Task: estimate the DFT (r2SCAN) result for CsAsF4 (P2_1, monoclinic).
Answer: elastic constant (C44) 2.7 GPa, elastic constant (C55) 5.9 GPa, elastic constant (C66) 9.4 GPa, elastic constant (C15) 2.3 GPa, elastic constant (C25) -0.1 GPa and elastic constant (C35) 5.5 GPa